Computed values

Crystal, Symmetry, System, Functional, Remark, Result
Heusler ScPd2In, Fm-3m, -, r²SCAN + Boltzmann transport with electron-phonon scattering, this method missed its lab check; the lattice has imaginary phonons at 295 K in one or more functionals, "phonon-limited electrical resistivity at 295 K 17.4 uOhm cm; electron mean free path at 295 K, ρλ/ρph 5.72 nm"
beta-Si3N4, -, "rhodium interstitial, net spin 1 μB at charge 0 and 0 μB at charge -1", r2SCAN, such values missed their lab check, "spectral width of the emission at T = 0 K (e⁻ capture, initial q = 0) 0.46 eV"
"aminated (001) surface of monoclinic HfO2 with bridging NH2 and OH densities of 3.8 and 3.8 nm⁻², respectively", -, "reaction BuSH → SBu* + H* (by S-H scission; BuSH = butanethiol), 1.06 nm² cell", ωB97M-V//r²SCAN+rVV10, not checked against measurements; the slab has a lower form, "ΔEr for forming the adsorbed products from the non-interacting reactants, with the surface annealed -0.83 eV"
gaseous CH3OCF2CFCF3, -, -, ωB97M-V//ωB97X-D3(BJ), not checked against measurements, adiabatic ionization potential with rearrangement of the cation 7.54 eV
gas-phase reaction SiF2 → SiF + F, -, -, a collision-limit estimate on PBE0-D3(BJ), not checked against measurements, log₁₀ of the upper-bound high-pressure-limit rate coefficient in s⁻¹ at 200 °C -51.9; log₁₀ of the upper-bound high-pressure-limit rate coefficient in s⁻¹ at 300 °C -39.9; log₁₀ of the upper-bound high-pressure-limit rate coefficient in s⁻¹ at 400 °C -31.5
tetragonal (P42/nmc) HfO2 with Ca on 6.25% of the cation sites and compensating vacancies on 3.12% of the O sites, -, "clamped to the polar phase's (001) plane at 0% biaxial strain, in its own lowest orientation, one quasi-random Hf30Ca2O62 cell", r²SCAN+rVV10, "the tetragonal cell is distorted, and is tetragonal only on average", average Bader charge per Ca atom 1.60 e; average Bader charge per Hf atom 2.73 e; average Bader charge per O atom -1.37 e
zinc-blende BN, -, carbon interstitial, HSE06, a lower state may be missing; this method missed its lab check on levels, "no-phonon line energy for electron trapping by the defect in charge state +1 3.40 eV; relaxation energy E_rel (electron capture, initial charge +1) 0.63 eV; average vibrational quantum for electron capture by a centre of charge +1 144 meV; lower bound on the HR factor for electron capture at charge +1 4.4; classical barrier height Eb for radiationless electron capture at defect charge +1 3.05 eV; emission peak energy for radiative electron capture in charge state +1 2.77 eV"
solid Ga2(C11H19N2)(OMe)(Me)4 (C11H19N2 has SMILES CC(C)(C)c1cc(C(C)(C)C)[n-]n1), -, "molecular crystal, space group P21/c, 4 formula units per primitive cell", rev-vdW-DF2, -, ⟨Ga–N⟩ 2.028 angstrom; ⟨Ga–O⟩ 1.966 angstrom; ⟨Ga–C⟩ 1.981 angstrom; shortest intermolecular C···H distance 2.71 angstrom; shortest nonbonded H...H distance between molecules 2.14 angstrom; shortest intermolecular N···H distance 2.84 angstrom
lanthanum-doped wurtzite GaN (8.33% of cation sites), -, "(0001) film at +1% biaxial strain, one quasi-random Ga44La4N48 cell, lowest unconstrained path found for polarization reversal in 48 formula units", PBEsol, not checked against measurements, activation barrier for ferroelectric switching 81.0 meV per formula unit
amorphous Ga2O3 (a-Ga2O3), -, "Ga atom (with a share of the trapped electrons; neighbours O at 1.90, 1.90 and 1.93 Å; nearest metal Ga at 2.60 Å; 1.36 Å from the defect) at an O vacancy (charge 0; the missing O was bonded to 3 Ga; nearest metals Ga at 1.4 Å, Ga at 1.6 Å, Ga at 2.1 Å, Ga at 3.0 Å and Ga at 3.4 Å)", r2SCAN, a learned potential made the glass, defect-induced increase in the s-electron population of the atom's sphere 0.10
amorphous In-Ga-Zn-O (In:Ga:Zn = 3:2:1), -, "O atom (bonded to 1 In, 2 Ga and 1 Zn; 2.74 Å from the defect) at an O vacancy holding two H (charge 0; as two H on metals; the missing O was bonded to 2 In, 1 Ga and 1 Zn; nearest metals Zn at 1.9 Å, Ga at 2.1 Å, In at 2.5 Å, In at 3.1 Å and In at 3.6 Å)", r2SCAN, not checked against measurements; a learned potential made the glass; with the core hole its sign may differ, "ΔEB(O 1s, initial state) with respect to the pristine-film O average 1.30 eV; O 1s binding energy shift in the initial-state approximation, relative to the same atom without the defect 0.18 eV"
gaseous ReO3(OH), -, name: hydroxotrioxorhenium, binary-encounter-Bethe (BEB) theory on Hartree-Fock orbitals with an ωB97M-V threshold, not checked against measurements; Hartree-Fock's electronic state may differ from DFT's, electron-impact total ionization cross section (TICS) at 15 eV 0.382 Å²; electron-impact total ionization cross section (TICS) at 20 eV 1.74 Å²; electron-impact total ionization cross section (TICS) at 30 eV 4.60 Å²; electron-impact total ionization cross section (TICS) at 50 eV 7.50 Å²; electron-impact total ionization cross section (TICS) at 70 eV 8.60 Å²; electron-impact total ionization cross section (TICS) at 100 eV 9.01 Å²
dissociation of adsorbed Al(CH3)2F into adsorbed Al(CH3)2 and F on the Al/Ni-terminated NiAl(110) surface, -, -, harmonic transition-state theory on RPBE//rev-vdW-DF2, -, "decadic logarithm of the forward rate coefficient in s⁻¹ at 200 °C 8.3; decadic logarithm of the forward rate coefficient in s⁻¹ at 300 °C 9.2; decadic logarithm of the forward rate coefficient in s⁻¹ at 400 °C 9.8; log10 kb (s⁻¹ per site, unit coverages) at 300 °C 12.1; base-10 logarithm of the reactive sticking coefficient at 300 °C -4.5"
bare (0001) surface of α-Al2O3, -, "Zn atom (bonded to 2 C, and to O and Al of the surface) of intact adsorbed ZnEt2, coverage 0.73 per nm²", r²SCAN ΔSCF on r²SCAN+rVV10 geometries, "its lab check passed, but had no case like this; its calibration, in a metal, may not carry over; at best metastable, as a reacted form is lower", Zn 2p3/2 XPS peak position on a binding-energy scale zeroed at the adsorbate-free surface's vacuum level and calibrated with one measured line 1027.72 eV
clean Si0.75Ge0.25(001)-2×1, -, "band of the rock of SiH2 bonded to two Si (mixed with the motion of the slab's own bonds; torsion of SiH2 bonded to Si; the lower in wavenumber of 2 such; one mode per cell) at the reacting site after the step Si2H6(g) → Si2H5* + H* (at the two atoms of one dimer (bare Si and bare Si)), 2.4 nm² cell", r²SCAN+rVV10, "not checked against measurements; this method's intensities are noisy on Si and Ge, and weak ones by twofold or more; the product may have lower forms; less sure, as it couples to atoms that were held", "infrared intensity I⊥ (per cell, field perpendicular to the surface plane) 1.3 km/mol"
"BCl3 on F-terminated wurtzite ZnO(10-10), 11.9 F per nm²", -, "coverage 0.75 per nm², intact", RPBE-D3//r²SCAN+rVV10, "not checked against measurements; the surface is metastable, as it has a lower form; at best metastable, as a reacted form is lower in r2SCAN+rVV10; a bond of the surface opens", ΔE_ads (negative means binding) -0.58 eV
aqueous [Sr(C6H5O7)(H2O)5]⁻, -, "dodecahedral, singlet, ligand bound by 1 alcohol OH and 2 carboxyl O, protonated at coordinated alcohol O; ligand, in any protonation state: citrate", ωB97M-V/SMD//B3LYP-D4 with no outer waters, -, Sr charge in Knizia's intrinsic atomic orbital scheme 1.77 e; intrinsic atomic orbital charge on the citrate ligand -2.89 e; IAO charge per coordinated H2O (avg.) 0.02 e; intrinsic atomic orbital (IAO) charge of the most positive hydrogen 0.424 e
reaction Rh(Me-amd)(CO)2(g) + N2H4(g) → Rh(s) + 4 HCN(g) + 2 CO(g) + 9/2 H2(g), -, "Me-amd: N,N'-dimethylacetamidinate", optB88-vdW//rev-vdW-DF2, "this method missed its lab check, putting depositions too far uphill", ΔE_rxn (electronic) 6.92 eV; reaction free energy at 200 °C with each gas at 1 bar 0.00 eV; reaction free energy at 300 °C with each gas at 1 bar -1.16 eV; reaction free energy at 400 °C with each gas at 1 bar -2.33 eV
(101)-oriented Al3Ti surface, "I4/mmm, tetragonal", "outer planes as cut: Al/Al/Al/Ti at depths of 0.0/0.9/1.8/2.6 Å, axes: 3.8 × 3.8 × 8.6 Å", r²SCAN+rVV10//rev-vdW-DF2, not checked against measurements, work function Φ 4.7 eV
Si(111) covered by 1 ML H (one per top Si atom), -, "etch step (*Si)3SiH + H2O(g) → (*Si)2SiH(OH) + *SiH (H2O breaking the Si-Si back bond), 1.15 nm² cell", transition-state theory on ωB97M-V//r²SCAN+rVV10, r2SCAN+rVV10 missed its lab check on barriers, "log10 of the pseudo-first-order rate constant in s⁻¹ per free site, from the gas at 1 Torr and 25 °C -27.0; log10 of the pseudo-first-order rate constant in s⁻¹ per free site, from the gas at 1 Torr and 250 °C -14.4; log10 of the pseudo-first-order rate constant in s⁻¹ per free site, from the gas at 1 Torr and 600 °C -7.5; log10 of the rate coefficient in s⁻¹ for crossing the activation barrier from the adsorbed state, 25 °C -20.3"
gaseous Hf(OMe)4(NHMe2), -, name: (dimethylamine)tetramethoxohafnium, ωB97X-D3(BJ), -, minimum center–ligand bond length r(Hf–O) 1.941 angstrom; largest Hf–O separation between centre and ligand 1.983 angstrom; hafnium–nitrogen distance 2.409 angstrom; smallest N–Hf–O bond angle 81 deg; maximum bond angle θ(N-Hf-O) 180 deg; minimum bond angle θ(O–Hf–O) 99 deg
(10-10)-oriented NbSi2 surface, "P6422, hexagonal", outer planes as cut: Si/Nb2/Si/Si2 at depths of 0.0/0.8/1.5/2.2 Å, RPBE//rev-vdW-DF2, not checked against measurements, surface energy (at mid-range chemical potentials) 2.3 J/m^2
the aqueous cleavage of the Si-Ge bond of Si(OSiH3)3-GeH3 (a cluster model of SiGe under its native oxide) by HF, -, "3 further explicit waters, etchant at 1 mol/L, associative path", PBE0-D3(BJ)/SMD//B3LYP-D4, this method missed its lab check, "Gibbs free energy of the reactant complex relative to the separated reactants at 25 °C 34.7 kJ mol⁻¹; Gibbs free energy of the first transition state (Si-F bond formation and H transfer) relative to the separated reactants at 25 °C 65.1 kJ mol⁻¹; relative Gibbs energy of intermediate 1 (adduct, 25 °C, separated reactants = 0) 56.4 kJ mol⁻¹; free energy of the second transition state (Si–Ge bond breaking) relative to the isolated reactants at 25 °C 83.2 kJ mol⁻¹; Gibbs energy ΔG of the post-reactive complex relative to the reactants at infinite separation (25 °C) -56.1 kJ mol⁻¹"
diamond (C), -, "substitutional gallium atom, net spin 1 μB at charge 0 and 0 μB at charge -1", HISS, such values missed their lab check, "spectral width of the emission at T = 0 K (e⁻ capture, initial q = 0) 0.39 eV; luminescence band width at 0 K for capture of a hole by the defect with charge -1 0.35 eV"
otherwise H-covered 4H-SiC(000-1) with bilayer steps, -, "band of the antisymmetric deformation of SiH3 bonded to Si (2 modes per cell) at the reacting site after the step SiH4(g) → SiH3* + H* (at an atom of a step's edge and the lower terrace's nearest (bare Si and bare C); with very narrow terraces), 2.6 nm² cell", PBEsol, "not checked against measurements; the product may have lower forms; rough, from few k-points", "absolute IR intensity A per cell (E ∥ surface, both directions summed) 88 km/mol"
two-atom system of uncharged As and Au in free space, -, "lowest electronic state found, spin-unrestricted", scalar-relativistic r²SCAN, -, 2M_S at R = 1.4 Å 2; 2M_S at R = 1.5 Å 2; 2M_S at R = 1.6 Å 2; 2M_S at R = 1.8 Å 2; 2M_S at R = 2 Å 2; 2M_S at R = 2.2 Å 2
Sb substituting for one Pt atom at a depth of 4.0 Å in Si-terminated PtSi(011), -, axes b < a < c, rev-vdW-DF2, "this method missed its lab check on pure metals; metastable, as a structure with a displaced host atom lies lower", "ΔE_sub (Sb from SbH3(g) − 3/2 H2(g), Pt to Pt(s)) 2.67 eV"
dissociation of adsorbed SiI4 into adsorbed SiI3 and I on Si/Ti-terminated C54 TiSi2(131) (a < b < c setting), -, -, harmonic transition-state theory on r²SCAN+rVV10//rev-vdW-DF2, "the same calculation in rev-vdW-DF2 missed its lab check on barriers; it probably has a faster way to split; no saddle, as the path falls straight to the products; a reactant or product has no intact minimum", "log10 kb (s⁻¹ per site, unit coverages) at 300 °C -0.6"
"P42/nmc-phase HfO2 whose cation sites are 9.38% Be and whose O sites are 4.69% vacant, the vacancies compensating the dopant", -, "stress-free, one quasi-random Hf29Be3O61 cell", r2SCAN, "the same calculation in r2SCAN+rVV10 missed its lab check; the polar phase is strongly distorted; a more distorted form of the stress-free polar phase is lower; the tetragonal cell is distorted, and is tetragonal only on average", energy relative to the polar orthorhombic Pca2_1 phase -81.4 meV per formula unit
bcc W(110) after random deposition of 4.4 Cl atoms/nm² and subsequent annealing, -, "mean of 2 samples, 114 Å² surface cell", r2SCAN, not checked against measurements, fraction of reflected electrons with conserved in-plane wavevector 0.61; interband reflection probability of electrons 0.25
two-atom system of uncharged F and Na in free space, -, "lowest electronic state found, relative to the separate atoms", scalar-relativistic CCSD(T), not checked against measurements, interaction energy at a separation of 0.4 Å 504.7 eV; interaction energy at a separation of 0.45 Å 359.9 eV; interaction energy at a separation of 0.5 Å 261.3 eV; interaction energy at a separation of 0.6 Å 145.9 eV; interaction energy at a separation of 0.7 Å 88.34 eV; interaction energy at a separation of 0.8 Å 58.47 eV
hydrogen transfer from CH2CC* to the Sc/Si-terminated ScSi(010) surface (c < a < b axis convention) to give CHCC* and H*, -, -, harmonic transition-state theory on RPBE//rev-vdW-DF2, -, decadic logarithm of the forward rate coefficient in s⁻¹ at 200 °C 0.5; decadic logarithm of the forward rate coefficient in s⁻¹ at 300 °C 2.7; decadic logarithm of the forward rate coefficient in s⁻¹ at 400 °C 4.3